tantalum(V) oxide(001) surface [C2], O termination above Ta, from the bulk band edges; HSE06; VBM depth below vacuum: 10.46 eV
K₃Mo₂Br₉(10-11) surface [P6₃/m], Br termination above K, from the bulk band edges; HSE06; VBM depth below vacuum: 6.22 eV
Cd₂ZnSe₃(132) surface [Imm2], Se termination above Cd₂ZnSe, from the bulk band edges; HSE06; VBM depth below vacuum: 6.17 eV
α-trisilicon tetranitride(0001) surface, 3 N termination above 3 Si, from the bulk band edges; HSE06; VBM depth below vacuum: 7.78 eV